Calculated properties

[DFT-HSE06] monoclinic Ga₂O₃, O self-interstitial complexed with a Hf dopant on a Ga site, charge 0, spin 1/2, on the Ga site with 6 O at a mean 2.00 Å, about C1 symmetry, nucleus: Ga with 6 O at 1.86 to 2.19 Å, 3.34 Å from the atom with the most spin (remark: this charge is never the stable one; the isotropic part lacks core polarization): Fermi contact term for ⁶⁹Ga = -30.5 MHz, axial hyperfine coupling constant b of ⁶⁹Ga (with A∥ = a + 2b) = 0.88 MHz
[DFT-HSE06] wurtzite GaN [P63mc], Fe on Ga's site next to interstitial N, charge -1, spin 3/2, about Cs symmetry, nucleus: Ga with 4 N at 1.91 to 1.98 Å, 3.24 Å from the atom with the most spin, mean of 2 alike (remark: the isotropic part lacks core polarization): Fermi contact term for ⁶⁹Ga = 6.93 MHz, axial hyperfine coupling constant b of ⁶⁹Ga (with A∥ = a + 2b) = 0.71 MHz
[DD-PBE0 on HSE06 geometries] zinc-blende GaP [F-43m], P on Ga's site, charge -1, spin 1/2, about C3v symmetry, nucleus: Ga with 4 P at 2.35 to 2.36 Å, 6.93 Å from the atom with the most spin, mean of 3 alike (remark: rough, as it's sensitive to the k-mesh; the isotropic part lacks core polarization): Fermi contact term for ⁶⁹Ga = 24.3 MHz, axial hyperfine coupling constant b of ⁶⁹Ga (with A∥ = a + 2b) = 1.08 MHz